Computed values

PET-OMat-S (machine-learned potential) run on CaPd₂Zr in P4/mmm finished: bulk elastic modulus = 72 GPa
PET-OMAD-S (machine-learned potential) run on AuKPRb in P2₁/m finished: bulk elastic modulus = 21 GPa
MACE-MPA-0 (machine-learned potential) run on N₅TiW₄ in P6̄m2 finished: bulk elastic modulus = 421 GPa
DFT (LDA) run on Al₂B₆Mg in R3̄m finished: bulk elastic modulus = 192 GPa
SevenNet-l3i5 (machine-learned potential) run on NbTaW₂ in C2/m finished: bulk elastic modulus = 248 GPa
DFT-HSE06 run on Cs2ZnF5 in P4/mmm finished: bulk elastic modulus = 21 GPa
PET-OMat-S (machine-learned potential) run on Ge₂LaMgNi₂ in P3̄m1 finished: bulk elastic modulus = 92 GPa
DFT-PBEsol run on CNiV in P6̄2m finished: bulk elastic modulus = 316 GPa